Calculated properties

crystal, case, method, remark, result
W(110) with adsorbed CCHCC, -, r2SCAN+rVV10//rev-vdW-DF2, the same calculation in rev-vdW-DF2 missed its lab check, formation energy (against CH4(g) and H2(g)) 3.60 eV
fcc Cu(111) / D023 Al3Zr(114) junction, "listed from the bottom up, matched at 22:2 surface cells, strained by up to 2.1%, each crystal's close-packed rows turned from the last one's by 7°", LAK + Landauer transport, the same calculation in r2SCAN missed its lab check on sharp joins of pure metals; an idealized interface, specific resistance 1.74 fΩ m²; mean electron reflection probability (incident from the lower Cu) 74.6 %; mean electron reflection probability (incident from the upper Al3Zr) 24.1 %; Landauer conductance per area 0.2841 ×10¹⁵ S/m²